Computed values

1. polar Pca2₁ HfO2 with cation-site fractions of 3.12% Y and 3.12% Nb, σ = 0, Hf30YNbO64 SQS (one configuration), monodomain, direction 1 = longest axis, direction 3 = +P defined from the fluorite structure: PBEsol (remark: not checked against measurements) elastic constant C11 381 GPa, elastic constant C22 393 GPa, elastic constant C33 382 GPa, elastic constant C23 130 GPa, elastic constant C13 116 GPa, elastic constant C12 150 GPa
2. the gas-phase dissociative ionization e⁻ + Ta(NtBu)(NEt2)3 → Ta(NtBu)(NEt2)2⁺ (rearranged) + NEt2 + 2 e⁻: r2SCAN-D4//ωB97X-D3(BJ) (remark: not checked against measurements) thermochemical threshold energy at 0 K 9.23 eV
3. TiSi2(001) (Strukturbericht C54, clean surface), C atom (bonded to 3 F and C; C-F 1.34 to 1.35 Å, C-C 1.52 Å) of intact adsorbed hexafluoroacetylacetone (enol), coverage 0.64 × 10¹⁴ cm⁻²: RPBE ΔSCF on r2SCAN+rVV10 geometries (remark: its lab check passed, but had no case like this; the thin slab distorts; the surface is metastable, as it has a lower form) core-level C 1s binding energy (from the Fermi level, calibrated to one measured line) 292.07 eV
4. InP (space group F-43m, cubic), aluminum on an indium site at a coherent twin boundary (CTB) on (111), rotational twin, defect charge q = 0: PBEsol on rescaled r2SCAN geometries (VASP) (remark: not checked against measurements) segregation energy (on the site nearest the fault plane, negative if bound) 0.013 eV, segregation energy (on the lowest site near the fault, negative if bound) -0.005 eV